Simulation summary

beta-Si$_{3}$N$_{4}$, phosphorus–phosphorus defect pair (PSi–PSi), charge +1, spin 1/2, about C1 symmetry, nucleus: Si with 4 N at 1.72 to 1.73 Å, 2.89 Å from the atom with the most spin by HSE06 (remark: this charge is never the stable one; the isotropic part lacks core polarization) → principal ²⁹Si hyperfine value (smallest in size) -68.5 MHz, principal ²⁹Si hyperfine value (middle in size) -69.1 MHz, principal ²⁹Si hyperfine value (largest in size) -83.7 MHz
diamond cubic Si (Fd-3m), interstitial Os, charge -1, spin 1/2, about D2d symmetry, nucleus: Si with 4 Si at 2.30 to 2.39 Å and 1 Os at 2.46 Å, 2.46 Å from the atom with the most spin, mean of 4 alike by HSE06 (remark: the isotropic part lacks core polarization) → principal ²⁹Si hyperfine value (smallest in size) -1.38 MHz, principal ²⁹Si hyperfine value (middle in size) -3.08 MHz, principal ²⁹Si hyperfine value (largest in size) -31.6 MHz
4H-SiC (P63mc), Ti on Si's site next to a vacancy of C, 4H polytype, charge +1, spin 1/2, on the hexagonal site of C and the quasi-cubic site of Si, about Cs symmetry, nucleus: Si with 3 C at 1.85 to 1.88 Å, 3.0 Å from the atom with the most spin, mean of 2 alike by HSE06 (remark: the isotropic part lacks core polarization) → principal ²⁹Si hyperfine value (smallest in size) -12.6 MHz, principal ²⁹Si hyperfine value (middle in size) -14.0 MHz, principal ²⁹Si hyperfine value (largest in size) -31.5 MHz
α-quartz SiO$_{2}$, oxygen divacancy (VO–VO), charge +1, spin 1/2, about C1 symmetry, nucleus: Si with 4 O at 1.58 to 1.81 Å, part of the defect, 4.85 Å from the atom with the most spin by HSE06 (remark: this charge is never the stable one; the isotropic part lacks core polarization) → principal ²⁹Si hyperfine value (smallest in size) -0.24 MHz, principal ²⁹Si hyperfine value (middle in size) 0.26 MHz, principal ²⁹Si hyperfine value (largest in size) 0.27 MHz